Calculated properties

CrBiNa2F8 in Cmmm
functional: r2SCAN+U
cell volume per atom: 14.3 Å^3/atom